Calculated properties

amorphous Ga-Zn-O with Ga:Zn = 2:1, O atom (bonded to 2 Ga and 2 Zn; to 1 Ga and 2 Zn without the defect; 2.75 Å from the defect) at interstitial H (charge -1; as H on metal; nearest metals Ga at 1.6 Å, Zn at 1.8 Å, Ga at 3.0 Å, Ga at 3.1 Å and Ga at 3.2 Å) / HSE06 on r²SCAN geometries (remark: such values missed their lab check; a learned potential made the glass; usually not the lowest form at this charge; includes a lasting rearrangement of the glass; the sign means little, as η is near 1) / C_Q(¹⁷O): 2.37 MHz
amorphous Ga-Zn-O with Ga:Zn = 1:5, O atom (bonded to 1 Ga and 3 Zn; 3.66 Å from the defect) at interstitial H (charge -1; as a hydroxyl; nearest metals Zn at 2.5 Å, Zn at 2.5 Å, Zn at 2.8 Å, Zn at 2.9 Å and Ga at 3.0 Å) / r2SCAN meta-GGA (remark: such values missed their lab check; a learned potential made the glass; metals trap two of the electrons, and in HSE06 such forms are almost never as stable as charge +1; includes a lasting rearrangement of the glass) / C_Q(¹⁷O): 2.09 MHz / quadrupolar asymmetry parameter ηQ: 0.55
amorphous In-Ga-Zn oxide (In:Ga:Zn = 2:3:1), O atom (bonded to 2 In, 1 Ga and 1 Zn; to 2 In and 1 Zn without the defect; 3.14 Å from the defect) at an O vacancy (charge +2; the missing O was bonded to 3 In; nearest metals In at 2.2 Å, In at 2.4 Å, In at 2.7 Å, Ga at 2.8 Å and Zn at 3.3 Å) / LAK on r²SCAN geometries (remark: such values missed their lab check; a learned potential made the glass; the sign means little, as η is near 1) / C_Q(¹⁷O): 2.74 MHz
amorphous In-Ga-Zn oxide (In:Ga:Zn = 3:2:1), O atom (bonded to 2 In and 2 Ga at 1.91 to 2.28 Å), defect-free, quenched sample 3 / r2SCAN meta-GGA (remark: such values missed their lab check; a learned potential made the glass; the sign means little, as η is near 1) / C_Q(¹⁷O): 2.50 MHz / quadrupolar asymmetry parameter ηQ: 0.92